Simulation summary

When the band of the Si-O stretch of O bonded to Ge and Si (mixed with the bend of OH bonded to Ge; Ge-O stretch of O bonded to Ge and Si; 2 modes per cell) at the reacting site before the step Ge-O-H* + Hf(NMe2)4 → Ge-O-Hf(NMe2)3* + HNMe2 (earlier: GeCl4 binds at O-H and loses Cl as HCl, then H2O replaces the grafted group's Cl with OH, releasing HCl (three times)) on (101)-oriented alpha-cristobalite SiO₂ with 4.9 Q3 Si-OH surface sites per nm² (computational cell 1.6 nm² in area) is calculated with PBEsol (remark: not checked against measurements), the integrated IR absorption intensity per cell, polarised along the surface normal is 330 km/mol.